Simulation summary

InAgGeO4 (100) in I-4, tetragonal, 8.1 Å film
functional: HSE06
calculated band gap: 2.35 eV

PdBaO3 in P6_3mc, hexagonal
functional: r2SCAN+D3(BJ)
calculated band gap: 1.92 eV